DFT results

[HSE06 ΔSCF] model of the nitrided Si(110)–SiO₂ interface, Si atom (bonded to 1 O at 1.61 Å, 1 N at 1.78 Å and 2 Si at 2.32 to 2.40 Å; 1.8 Å from the defect's centre; 0.7 Å into the Si from the interface) at an N dangling bond (backed by two Si) (charge +1; 0.2 Å into the Si from the interface) in a stack (remark: atoms' shifts narrowly missed their lab check; one small model of the interface; the defect has rebonded away from its first site; the frozen core made Si's shifts 12% too large in test molecules): core-level Si 2p binding-energy shift (relative to the same atom without the defect) = 1.41 eV